Simulation summary

| Formula | Case | Method | Remark | Result |
|---|---|---|---|---|
| dried a-SiO2 slab with a free OH coverage of 1.4 nm⁻² and strained Si exposed at the surface | C atom (in C5HF6O2; bonded to O and 2 C; one of 2 alike) of reacted hexafluoroacetylacetone (enol) (split into C5HF6O2 (on Si) and H (on O)), surface coverage 0.69 nm⁻² | r2SCAN ΔSCF on r2SCAN+rVV10 geometries | not checked against measurements; one small patch, and a learned potential made the glass; the surface is metastable, as it has a lower form; other products may be lower | C 1s core-level shift (CLS) with respect to the C atom of the free Hhfac molecule that is bonded to O and 2 C and lies 1.31, 1.36 and 1.52 Å from its heavy neighbours -0.54 eV; initial-state part of the C 1s shift (relative to C bonded to O and 2 C in gaseous Hhfac, 1.31, 1.36 and 1.52 Å from its heavy neighbours) -0.12 eV; final-state (screening) part of the C 1s shift (relative to C bonded to O and 2 C in gaseous Hhfac, 1.31, 1.36 and 1.52 Å from its heavy neighbours) -0.42 eV |
| pristine ruthenium (0001) substrate | C atom (bonded to H, 2 C and Hf, and to Ru of the surface; one of 5 alike) of intact adsorbed HfCp2Me2, surface coverage 0.99 nm⁻² | r2SCAN ΔSCF on r2SCAN+rVV10 geometries | not checked against measurements; at best metastable, as a reacted form is lower | core-level C 1s binding-energy shift (relative to C bonded to H, 2 C and Hf in gaseous HfCp2Me2, after adding the adsorbate-free surface's work function) -0.28 eV; initial-state part of the C 1s shift (relative to C bonded to H, 2 C and Hf in gaseous HfCp2Me2, after adding the adsorbate-free surface's work function) 2.31 eV; final-state (screening) part of the C 1s shift (relative to C bonded to H, 2 C and Hf in gaseous HfCp2Me2, after adding the adsorbate-free surface's work function) -2.59 eV |